DFT results

Crystal, Symmetry, Case, Theory, Remark, Result
W2SeTe3, #6, "neutral H in an interstitial position, 24 atoms per supercell", rev-vdW-DF2, -, D(E) averaged from about 0.4 eV below to about 0.4 eV above E_F 0.292 states/eV per atom
Zr2HfCN2, #156, "P-on-C substitution, with 11.1% phosphorus", GGA-PBEsol, -, D(E) averaged from about 0.4 eV below to about 0.4 eV above E_F 0.292 states/eV per atom
In4NPAs2, #1, "O-on-N substitution, 1/4 substitution", DFT-LDA, "doubtful: the average over energy may be far from the value at the Fermi level itself, and can even change the other way", D(E) averaged from about 0.4 eV below to about 0.4 eV above E_F 0.102 states/eV per atom
RuIrCo3, Cm, -, GGA-PBEsol, -, D(E) averaged from about 0.4 eV below to about 0.4 eV above E_F 1.443 states/eV per atom; spin polarisation near the Fermi level -4.67 %; maximum site-projected spin moment 0.881 μ_B
ZrCo2 intermetallic, #227, "neutral Co antisite on the Zr site, 24 atoms per supercell", GGA-PBEsol, -, D(E) averaged from about 0.4 eV below to about 0.4 eV above E_F 1.349 states/eV per atom; spin polarisation near the Fermi level -28.50 %; maximum site-projected spin moment 1.154 μ_B
TaRu intermetallic, #166, "Sc-on-Ta substitution, 1/16 substitution", r2SCAN meta-GGA, -, D(E) averaged from about 0.4 eV below to about 0.4 eV above E_F 0.870 states/eV per atom
TaNb3C3, R3m, "W substituting for Ta, 1 in 4", AM05, -, D(E) averaged from about 0.4 eV below to about 0.4 eV above E_F 0.391 states/eV per atom
IrSn2 intermetallic, #225, -, LAK, -, D(E) averaged from about 0.4 eV below to about 0.4 eV above E_F 0.391 states/eV per atom
Ti2CN, #166, "neutral C vacancy, 28 atoms per supercell", DFT-LDA, -, D(E) averaged from about 0.4 eV below to about 0.4 eV above E_F 0.311 states/eV per atom
TiNbS4, Cmmm, -, GGA-PBEsol, -, D(E) averaged from about 0.4 eV below to about 0.4 eV above E_F 0.449 states/eV per atom
TaRe, Cmmm, "neutral Re vacancy, 32-atom cell", DFT-LDA, -, D(E) averaged from about 0.4 eV below to about 0.4 eV above E_F 0.551 states/eV per atom
BaSrBi6 intermetallic, #123, -, GGA-PBE, -, D(E) averaged from about 0.4 eV below to about 0.4 eV above E_F 0.533 states/eV per atom
TaW2Si6, C2/m, "Mn substituting for W, 1 in 6", GGA-PBE, -, D(E) averaged from about 0.4 eV below to about 0.4 eV above E_F 0.255 states/eV per atom
MnFeNi2 intermetallic, #123, "Co-on-Mn substitution, with 25% cobalt", GGA-PBE, doubtful, D(E) averaged from about 0.4 eV below to about 0.4 eV above E_F 0.997 states/eV per atom; spin polarisation near the Fermi level -25.77 %; maximum site-projected spin moment 3.308 μ_B
Ti5CN4, #12, "neutral Ti vacancy (next to 2 C and 4 N), 30 atoms per supercell", r2SCAN+rVV10, -, D(E) averaged from about 0.4 eV below to about 0.4 eV above E_F 0.289 states/eV per atom
L12 Pt3Ni, -, "Zn-on-Pt substitution, with 16.7% zinc", DFT-LDA, -, D(E) averaged from about 0.4 eV below to about 0.4 eV above E_F 1.101 states/eV per atom; spin polarisation near the Fermi level -17.26 %; maximum site-projected spin moment 0.530 μ_B
orthorhombic platinum monogermanide, -, -, GGA-PBE, -, D(E) averaged from about 0.4 eV below to about 0.4 eV above E_F 0.268 states/eV per atom
hafnium titanium niobium nitride HfTi2NbN4, #156, "Bi-on-Ti substitution (site 1 of 2), 1/8 substitution", r2SCAN meta-GGA, -, D(E) averaged from about 0.4 eV below to about 0.4 eV above E_F 0.394 states/eV per atom
tungsten titanium vanadium oxide WTi2VO8, #35, "neutral Ti vacancy (site 1 of 2), 24 atoms per supercell", DFT-LDA, -, D(E) averaged from about 0.4 eV below to about 0.4 eV above E_F 0.240 states/eV per atom; spin polarisation near the Fermi level 54.57 %; net spin magnetisation per cell 1.857 μ_B; maximum site-projected spin moment 1.289 μ_B
zirconium niobium carbide ZrNbC2, #166, "Sc-on-Zr substitution, with 25% scandium", GGA-PBEsol, -, D(E) averaged from about 0.4 eV below to about 0.4 eV above E_F 0.301 states/eV per atom
Ti2CuAl intermetallic, #123, "Pb-on-Al substitution, with 12.5% lead", GGA-PBEsol, -, D(E) averaged from about 0.4 eV below to about 0.4 eV above E_F 1.002 states/eV per atom
inverse perovskite InSc3N, -, -, r2SCAN meta-GGA, -, D(E) averaged from about 0.4 eV below to about 0.4 eV above E_F 0.441 states/eV per atom
H-phase AlTi2C, -, "neutral Ti vacancy, 32 atoms per supercell", r2SCAN meta-GGA, -, D(E) averaged from about 0.4 eV below to about 0.4 eV above E_F 0.504 states/eV per atom
Si5C3Ge2, #156, -, GGA-PBE, -, D(E) averaged from about 0.4 eV below to about 0.4 eV above E_F 0.223 states/eV per atom
GeSi2C2Sn, #8, "Ga-on-Si substitution, 1/10 substitution", r2SCAN+D3(BJ)-ATM, -, D(E) averaged from about 0.4 eV below to about 0.4 eV above E_F 0.133 states/eV per atom
niobium tin telluride NbSnTe4, #10, "Pt-on-Sn substitution, 1/4 substitution", PBE+D3(BJ), -, D(E) averaged from about 0.4 eV below to about 0.4 eV above E_F 0.472 states/eV per atom
WMoAl10 intermetallic, #149, "Si-on-Al substitution (site 4 of 5), 1/30 substitution", GGA-PBE, -, D(E) averaged from about 0.4 eV below to about 0.4 eV above E_F 0.212 states/eV per atom
C49 hafnium disilicide, -, "Ge-on-Si substitution (next to 4 Hf and 4 Si), with 25% germanium", GGA-PBEsol, -, D(E) averaged from about 0.4 eV below to about 0.4 eV above E_F 0.260 states/eV per atom
hafnium zirconium carbide Hf2ZrC3, #164, "neutral C self-interstitial, 24 atoms per supercell", r2SCAN meta-GGA, -, D(E) averaged from about 0.4 eV below to about 0.4 eV above E_F 0.149 states/eV per atom
hafnium niobium aluminum carbide HfNbAlC, #164, -, GGA-PBEsol, -, D(E) averaged from about 0.4 eV below to about 0.4 eV above E_F 0.343 states/eV per atom
silver antimonide Ag3Sb, #59, "Si-on-Sb substitution, +2% equibiaxial strain parallel to (010), Si doping level 12.5%", GGA-PBEsol, -, D(E) averaged from about 0.4 eV below to about 0.4 eV above E_F 0.259 states/eV per atom
LaB6 (lanthanum hexaboride), #221, "Hf-on-La substitution, 1/4 substitution", AM05, -, D(E) averaged from about 0.4 eV below to about 0.4 eV above E_F 0.143 states/eV per atom